Simulation summary

Within hybrid DFT (HSE06), Cu on Zn's site next to a vacancy of O in wurtzite ZnO [P63mc] (in its lowest form at each charge) (remark: not checked against measurements) is found to have a relaxation volume (charge +1, Fermi level at the valence band top) of 11.4 Å³, a relaxation volume (charge +1, Fermi level at the conduction band bottom) of 13.9 Å³, a slope of the formation energy with tensile biaxial strain in the (001) plane (charge +1, Fermi level at the valence band top) of -147 meV/%, a slope of the formation energy with tensile strain under uniaxial stress along [100] (charge +1, Fermi level at the valence band top, minimum over orientations) of -54 meV/% and a slope of the formation energy with tensile strain under uniaxial stress along [100] (charge +1, Fermi level at the valence band top, maximum over orientations) of -35 meV/%.

N on Ge's site next to interstitial H in diamond-cubic Ge [Fd-3m] (in its lowest form at each charge) was studied in hybrid DFT (HSE06), where its relaxation volume (charge 0) equals -11.2 Å³, its slope of the formation energy with tensile biaxial strain in the (001) plane (charge 0) equals 66 meV/%, its slope of the formation energy with tensile strain under uniaxial stress along [110] (charge 0, minimum over orientations) equals -32 meV/% and its slope of the formation energy with tensile strain under uniaxial stress along [110] (charge 0, maximum over orientations) equals 97 meV/%.

C on O's site next to a vacancy of O in monoclinic HfO2 [P21/c] (in its lowest form at each charge) was studied in hybrid DFT (HSE06) (remark: not checked against measurements), where its relaxation volume (charge 0) equals 4.4 Å³, its slope of the formation energy with tensile biaxial strain in the (001) plane (charge 0) equals -47 meV/% and its slope of the formation energy with tensile strain under uniaxial stress along [100] (charge 0) equals -31 meV/%.

F incorporated on the N sublattice next to Al incorporated on the Ga sublattice (FN–AlGa) in GaN (gallium mononitride) (charge-state-specific ground-state geometry) was studied in hybrid DFT (HSE06) (remark: not checked against measurements), where its relaxation volume (charge 0) equals 3.9 Å³, its slope of the formation energy with tensile biaxial strain in the (001) plane (charge 0) equals 26 meV/%, its slope of the formation energy with tensile strain under uniaxial stress along [100] (charge 0, minimum over orientations) equals -35 meV/% and its slope of the formation energy with tensile strain under uniaxial stress along [100] (charge 0, maximum over orientations) equals 88 meV/%.

Within hybrid DFT (HSE06), a Mg interstitial defect (Mgᵢ) in diamond (carbon) (minimum-energy geometry along the jump path) (remark: the same calculation in r2SCAN missed its lab check) is found to have a relaxation volume (charge +2, Fermi level at the valence band top) of 14.0 Å³ and a relaxation volume (charge +2, Fermi level at the conduction band bottom) of 15.7 Å³.

Sc incorporated on the Al sublattice (ScAl) in beta-nickel monoaluminide was studied in RPBE (remark: not checked against measurements), where its relaxation volume equals 7.9 Å³, its slope of the formation energy with tensile biaxial strain in the (001) plane equals -51 meV/% and its slope of the formation energy with tensile strain under uniaxial stress along [100] equals -15 meV/%.

Within hybrid DFT (HSE06), interstitial H next to interstitial O in HfZrO4 [Pc] (an ordered alloy, in its lowest form at each charge) (remark: not checked against measurements) is found to have a relaxation volume (charge -3, Fermi level at the valence band top) of 11.1 Å³, a relaxation volume (charge -3, Fermi level at the conduction band bottom) of 5.8 Å³, a slope of the formation energy with tensile biaxial strain in the (001) plane (charge -3, Fermi level at the valence band top) of -84 meV/% and a slope of the formation energy with tensile strain under uniaxial stress along [100] (charge -3, Fermi level at the valence band top) of 66 meV/%.

Zn on Ni's site next to a vacancy of Ni in MnP-type NiSi [Pnma] (in the lowest form on its migration path) was studied in DFT (PBEsol) (remark: a rival form or path lies close; not checked against measurements), where its relaxation volume equals 0.1 Å³.

N on O's site next to a vacancy of Al in θ-Al2O3 [C2/m] (in its lowest form at each charge) was studied in DD-r2SCAN (remark: not checked against measurements), where its relaxation volume (charge 0) equals 2.5 Å³.

Ge incorporated on the Si sublattice (GeSi) in α-quartz silicon(IV) oxide (charge-state-specific ground-state geometry) was studied in DD-r2SCAN (remark: not checked against measurements), where its relaxation volume (charge 0) equals 2.6 Å³, its slope of the formation energy with tensile biaxial strain in the (001) plane (charge 0) equals -9 meV/%, its slope of the formation energy with tensile strain under uniaxial stress along [100] (charge 0, minimum over orientations) equals -7 meV/% and its slope of the formation energy with tensile strain under uniaxial stress along [100] (charge 0, maximum over orientations) equals 3 meV/%.

Within hybrid DFT (HSE06), Y incorporated on the Ge sublattice (YGe) in rutile germanium oxide (charge-state-specific ground-state geometry) (remark: not checked against measurements) is found to have a relaxation volume (charge -1, Fermi level at the valence band top) of 16.5 Å³, a relaxation volume (charge -1, Fermi level at the conduction band bottom) of 8.1 Å³, a slope of the formation energy with tensile biaxial strain in the (001) plane (charge -1, Fermi level at the valence band top) of -263 meV/% and a slope of the formation energy with tensile strain under uniaxial stress along [100] (charge -1, Fermi level at the valence band top) of -72 meV/%.

Hf incorporated on the Cu sublattice (HfCu) in C16 copper dialuminide was studied in DFT (r2SCAN) (remark: not checked against measurements), where its relaxation volume equals 20.3 Å³, its slope of the formation energy with tensile biaxial strain in the (001) plane equals -145 meV/% and its slope of the formation energy with tensile strain under uniaxial stress along [100] equals -46 meV/%.

An Al interstitial defect (Alᵢ) in baddeleyite (zirconium oxide) (minimum-energy geometry along the jump path) was studied in hybrid DFT (HSE06) (remark: not checked against measurements), where its relaxation volume (charge +3, Fermi level at the valence band top) equals 8.1 Å³ and its relaxation volume (charge +3, Fermi level at the conduction band bottom) equals 6.4 Å³.

C trapped at a vacancy of Si in RuSi [Pm-3m] (C next to 1 Si and 4 Ru) was studied in DFT (r2SCAN) (remark: rough, from a coarse k-mesh), where its relaxation volume equals 2.2 Å³.

Rh incorporated on the Ga sublattice (RhGa) in monoclinic InGaZnO₄ (indium gallium zinc oxide) [P2/m] (ordered cations, ground-state configuration in each charge state) was studied in hybrid DFT (HSE06) (remark: not checked against measurements), where its relaxation volume (charge 0) equals 4.5 Å³.

Rh incorporated on the Ti sublattice (RhTi) in TiN (titanium(III) nitride) was studied in RPBE (remark: not checked against measurements), where its relaxation volume equals 2.1 Å³, its slope of the formation energy with tensile biaxial strain in the (001) plane equals -54 meV/% and its slope of the formation energy with tensile strain under uniaxial stress along [100] equals -22 meV/%.